Calculated properties

compound; space group; case; method; calculated smallest direct gap [eV]
TiSn3S7Se; P3m1, #156; -4.5% uniaxial strain along [11-20], other dimensions held; HSE06; 0.397